Crystal & Space group & System & Theory & Remark & Result \\
\hline
diamond cubic Si & Fd-3m & interstitial Ti, net spin 3 μB at charge +1 and 2 μB at charge 0 & HISS & this level is far from its measurements; such values missed their lab check & reorganisation energy λ for q = +1, starting at the q = 0 equilibrium geometry 0.03 eV; mean number of phonons emitted (Huang–Rhys factor) on relaxing in charge state +1 from the charge 0 geometry 0.97; effective mode energy in charge state +1, one-dimensional +1/0 configuration coordinate 31 meV; reorganisation energy λ for q = 0, starting at the q = +1 equilibrium geometry 0.02 eV; mean number of phonons emitted (Huang–Rhys factor) on relaxing in charge state 0 from the charge +1 geometry 0.79; effective mode energy in charge state 0, one-dimensional +1/0 configuration coordinate 27 meV \\
β-Si$_3$N$_4$ & - & As$_{\mathrm{Si}}$ defect, net spin 0 μB at charge +1 and 1 μB at charge 0 & DFT (r2SCAN) & one charge is never the lowest (negative U); such values missed their lab check & reorganisation energy λ for q = +1, starting at the q = 0 equilibrium geometry 1.53 eV; mean number of phonons emitted (Huang–Rhys factor) on relaxing in charge state +1 from the charge 0 geometry 25; effective mode energy in charge state +1, one-dimensional +1/0 configuration coordinate 56 meV; reorganisation energy λ for q = 0, starting at the q = +1 equilibrium geometry 1.36 eV; mean number of phonons emitted (Huang–Rhys factor) on relaxing in charge state 0 from the charge +1 geometry 24; effective mode energy in charge state 0, one-dimensional +1/0 configuration coordinate 51 meV \\
diamond-cubic Ge & - & Ag$_{\mathrm{Ge}}$ defect, net spin 2 μB at charge -1 and 1 μB at charge -2 & DFT (r2SCAN) & the spin is unsure; such values missed their lab check & reorganisation energy λ for q = -1, starting at the q = -2 equilibrium geometry 0.05 eV; mean number of phonons emitted (Huang–Rhys factor) on relaxing in charge state -1 from the charge -2 geometry 4.8; effective mode energy in charge state -1, one-dimensional -1/-2 configuration coordinate 10 meV; reorganisation energy λ for q = -2, starting at the q = -1 equilibrium geometry 0.05 eV; mean number of phonons emitted (Huang–Rhys factor) on relaxing in charge state -2 from the charge -1 geometry 4.7; effective mode energy in charge state -2, one-dimensional -1/-2 configuration coordinate 11 meV \\
alpha-quartz SiO$_2$ & - & (Ga$_{\mathrm{Si}}$–H$_{\mathrm{i}}$) defect complex, net spin 1 μB at charge -1 and 0 μB at charge -2, in a metastable form at charge -2 & HISS & it has rearranged away from the named sites; one charge is never the lowest (negative U); the pair isn't bound at some charges; such values missed their lab check & reorganisation energy λ for q = -1, starting at the q = -2 equilibrium geometry 2.50 eV; mean number of phonons emitted (Huang–Rhys factor) on relaxing in charge state -1 from the charge -2 geometry 110; effective mode energy in charge state -1, one-dimensional -1/-2 configuration coordinate 21 meV; reorganisation energy λ for q = -2, starting at the q = -1 equilibrium geometry 2.10 eV; mean number of phonons emitted (Huang–Rhys factor) on relaxing in charge state -2 from the charge -1 geometry 64; effective mode energy in charge state -2, one-dimensional -1/-2 configuration coordinate 29 meV \\
monoclinic HfO$_2$ & - & (Sn$_{\mathrm{Hf}}$–V$_{\mathrm{O}}$) defect complex, on the O site with 3 Hf neighbours at a mean 2.08 Å, net spin 1 μB at charge -1 and 0 μB at charge -2 & DFT (r2SCAN) & such values missed their lab check & reorganisation energy λ for q = -1, starting at the q = -2 equilibrium geometry 0.71 eV; mean number of phonons emitted (Huang–Rhys factor) on relaxing in charge state -1 from the charge -2 geometry 18; effective mode energy in charge state -1, one-dimensional -1/-2 configuration coordinate 29 meV; reorganisation energy λ for q = -2, starting at the q = -1 equilibrium geometry 0.62 eV; mean number of phonons emitted (Huang–Rhys factor) on relaxing in charge state -2 from the charge -1 geometry 16; effective mode energy in charge state -2, one-dimensional -1/-2 configuration coordinate 27 meV \\
α-Al2O3 & R-3c & Br on O's site, net spin 1 μB at charge +2 and 0 μB at charge +1, in a metastable form at charge +2 & DFT (r2SCAN) & one charge is never the lowest (negative U); one charge would lose its carrier to a band; from an extrapolated curve; such values missed their lab check & reorganisation energy λ for q = +2, starting at the q = +1 equilibrium geometry 0.67 eV; mean number of phonons emitted (Huang–Rhys factor) on relaxing in charge state +2 from the charge +1 geometry 14 \\
monoclinic ZrO$_2$ & #14 & Te$_{\mathrm{O}}$ defect, on the O site with 4 Zr neighbours at a mean 2.21 Å, net spin 1 μB at charge +5 and 0 μB at charge +4, in a metastable form at charge +4 & hybrid DFT (HSE06) & it has rearranged away from the named sites; one charge is never the lowest (negative U); an unsure charge correction; such values missed their lab check & reorganisation energy λ for q = +5, starting at the q = +4 equilibrium geometry 0.89 eV; mean number of phonons emitted (Huang–Rhys factor) on relaxing in charge state +5 from the charge +4 geometry 30; effective mode energy in charge state +5, one-dimensional +5/+4 configuration coordinate 23 meV; reorganisation energy λ for q = +4, starting at the q = +5 equilibrium geometry 0.91 eV; mean number of phonons emitted (Huang–Rhys factor) on relaxing in charge state +4 from the charge +5 geometry 30; effective mode energy in charge state +4, one-dimensional +5/+4 configuration coordinate 24 meV \\
beta-Ga2O3 & C2/m & interstitial C, net spin 1 μB at charge +3 and 0 μB at charge +2, in a metastable form at charge +2 & HISS & one charge is never the lowest (negative U); a lower electronic state was found; such values missed their lab check & reorganisation energy λ for q = +3, starting at the q = +2 equilibrium geometry 2.40 eV; reorganisation energy λ for q = +2, starting at the q = +3 equilibrium geometry 2.47 eV \\
InGaZnO4 & P2/m & S on O's site, with its cations ordered, on the O site with 2 Ga + 2 Zn neighbours at a mean 2.03 Å, net spin 0 μB at charge +2 and 1 μB at charge +1, in a metastable form at charge +2 & HISS & one charge is never the lowest (negative U); a lower electronic state was found; such values missed their lab check & reorganisation energy λ for q = +2, starting at the q = +1 equilibrium geometry 2.33 eV \\
wurtzite AlN & #186 & (Be$_{\mathrm{Al}}$–V$_{\mathrm{Al}}$) defect complex, net spin 1 μB at charge +1 and 0 μB at charge 0, in a metastable form at charge +1 & hybrid DFT (HSE06) & the same atoms are lower as another defect; may be a broken-symmetry spin state; the spin is unsure; from an extrapolated curve; such values missed their lab check & reorganisation energy λ for q = +1, starting at the q = 0 equilibrium geometry 0.96 eV; mean number of phonons emitted (Huang–Rhys factor) on relaxing in charge state +1 from the charge 0 geometry 18 \\
4H-SiC & - & Ag$_{\mathrm{Si}}$ defect, on the hexagonal site of Si, net spin 2 μB at charge +1 and 3 μB at charge 0 & DD-r²SCAN & such values missed their lab check & reorganisation energy λ for q = +1, starting at the q = 0 equilibrium geometry 0.20 eV; mean number of phonons emitted (Huang–Rhys factor) on relaxing in charge state +1 from the charge 0 geometry 2.9; effective mode energy in charge state +1, one-dimensional +1/0 configuration coordinate 52 meV; reorganisation energy λ for q = 0, starting at the q = +1 equilibrium geometry 0.21 eV; mean number of phonons emitted (Huang–Rhys factor) on relaxing in charge state 0 from the charge +1 geometry 3.0; effective mode energy in charge state 0, one-dimensional +1/0 configuration coordinate 55 meV \\
zinc-blende SiGe & - & Si$_{\mathrm{i}}$ defect, an ordered alloy, net spin 0 μB at charge +2 and 1 μB at charge +1 & hybrid DFT (HSE06) & it has rearranged away from the named sites; one charge is never the lowest (negative U); such values missed their lab check & reorganisation energy λ for q = +2, starting at the q = +1 equilibrium geometry 0.96 eV; reorganisation energy λ for q = +1, starting at the q = +2 equilibrium geometry 0.02 eV \\
wurtzite GaN & #186 & W$_{\mathrm{i}}$ defect, net spin 1 μB at charge +5 and 0 μB at charge +4 & DD-r²SCAN & an unsure charge correction; such values missed their lab check & reorganisation energy λ for q = +5, starting at the q = +4 equilibrium geometry 0.69 eV; mean number of phonons emitted (Huang–Rhys factor) on relaxing in charge state +5 from the charge +4 geometry 16; effective mode energy in charge state +5, one-dimensional +5/+4 configuration coordinate 38 meV; reorganisation energy λ for q = +4, starting at the q = +5 equilibrium geometry 0.69 eV; mean number of phonons emitted (Huang–Rhys factor) on relaxing in charge state +4 from the charge +5 geometry 16; effective mode energy in charge state +4, one-dimensional +5/+4 configuration coordinate 39 meV \\
diamond (C) & - & Sb$_{\mathrm{C}}$ defect, net spin 0 μB at charge +1 and 1 μB at charge 0 & hybrid DFT (HSE06) & such values missed their lab check & reorganisation energy λ for q = +1, starting at the q = 0 equilibrium geometry 0.23 eV; mean number of phonons emitted (Huang–Rhys factor) on relaxing in charge state +1 from the charge 0 geometry 5.9; effective mode energy in charge state +1, one-dimensional +1/0 configuration coordinate 39 meV; reorganisation energy λ for q = 0, starting at the q = +1 equilibrium geometry 0.10 eV; mean number of phonons emitted (Huang–Rhys factor) on relaxing in charge state 0 from the charge +1 geometry 3.1; effective mode energy in charge state 0, one-dimensional +1/0 configuration coordinate 31 meV \\